With PBEsol, we obtain for SnSiGe₂ (space group R3m, No. 160) a unit-cell parameter a of 4.121 Å, a lattice parameter c of 20.26 Å, a ρ of 4.882 g/cm^3, a mean nearest-neighbour (NN) spacing of 2.464 Å and a minimum interatomic distance excluding H atoms of 2.396 Å.

Calculations on SnTiS₂Se₂ (space group P3m1, No. 156) with WC (remark: doubtful: it includes the strain energy of another functional's geometry) yield an E_form of -0.77 eV atom⁻¹.

With HSE06@PBE, we obtain for a nanosheet of SnGeSe₄ a conduction band minimum below the vacuum level of 5.49 eV.

Calculations on PbGe(110) surface (space group F4̄3m, No. 216) (11.4 Å slab) with PBE yield a workfunction of 4.28 eV.

Calculations on the (001) surface of ReTe2 (space group Pa-3) (6.5 Å film) with optB88-vdW yield a workfunction of 4.15 eV.

Calculations on Al₃In₂P₄As (space group Imm2, No. 44) with PBE yield a harmonic average of the effective mass of holes over crystal directions of 0.394 m0.

With PBEsol, we obtain for P substituting for N (site 2 of 4) in Nb4WCN4 (space group P3m1) (1 in 16) a DOS within ~0.4 eV of EF of 0.235 states/eV per atom.

Calculations on Zn₂MgO₃(010) surface (space group Imm2, No. 44) (9.8 Å slab) with PBE yield an ionization potential of 6.12 eV.

Calculations on dinickel boride(101) surface (space group I4/mcm, No. 140) (8.1 Å slab) with LDA (remark: doubtful: it includes the strain energy of another functional's geometry) yield a specific surface energy of 2.95 J/m².

With revPBE, we obtain for WGeSi(010) surface (space group Cmmm, No. 65) (12.0 Å slab) a workfunction of 4.27 eV.

Calculations on a sheet of SiSSe (space group P3m1) (2 layers) with MACE-MPA-0+D3(BJ) (machine-learned potential) yield a cleaving energy of 0.37 J/m².

Calculations on WC-type TaC (space group P-6m2) with LDA yield a DOS within ~0.2 eV of EF of 0.797 states/eV per atom and a Fermi velocity averaged over the Fermi surface of 3.807 10⁵ m/s.

Calculations on MoGaSi (space group P3212) with PBE yield a unit-cell parameter a of 4.782 Å, a lattice parameter c of 6.602 Å, a ρ of 7.381 g/cm^3, a mean nearest-neighbour (NN) spacing of 2.592 Å and a minimum interatomic distance of 2.588 Å.

With r2SCAN, we obtain for a neutral Sn vacancy (site 3 of 3) in HfSn3O8 (space group Pmmm) (24-atom cell) an average outward breathing displacement of the defect's nearest neighbours of 0.117 Å and a max. displacement of host atoms of 0.152 Å.

Calculations on Ga3Al2PSbAs3 (space group Cm) with PBE yield an average distance from As to its 4 nearest neighbors of 2.495 Å and an average distance from Sb to its 4 nearest neighbors of 2.644 Å.

Calculations on a (100) surface slab of titanium monosilicide (thickness ~7 Å, Ta replacing the outermost Ti atoms) with PBE yield a DOS within ~0.2 eV of EF of 0.685 states/eV per atom.